{"formula": "Nb4 S5 Se3", "sg": "Cm", "case": "Cm configuration, 50% heteroatomic pairs", "xc": "HISS", "remark": "doubtful: it includes the strain energy of another functional's geometry", "energy relative to the Cm order with 58% unlike pairs [meV/atom]": 2.269}
{"formula": "Ta4Se3S5", "sg": "R3m", "xc": "HISS+SOC", "remark": "doubtful: it includes the strain energy of another functional's geometry", "energy relative to the Cm order with 58% unlike pairs [meV/atom]": 3.391}